formula	theory	result	experimental value
β-(AlxGa1−x)2O3 (x = 0.125)/β-AlInxGa1−xO3 (x = 0.25) heterostructure, strained to β-Ga2O3 (010)	a dielectric-dependent hybrid + SOC	conduction band offset of the second layer with respect to the first layer 0.361 eV; calculated Eg(first layer) 5.240 eV; calculated Eg(second layer) 5.733 eV	-
AlP/GaP heterostructure, strained to Al0.3125Ga0.6875P (001)	HSE06 + SOC	conduction band offset of the second layer with respect to the first layer 0.586 eV; valence band offset of the first layer with respect to the second layer -0.610 eV; calculated Eg(first layer) 2.219 eV; calculated Eg(second layer) 2.195 eV	the interface of AlP with GaP (zincblende): valence band offset 0.55 eV (GaP's edge is the higher)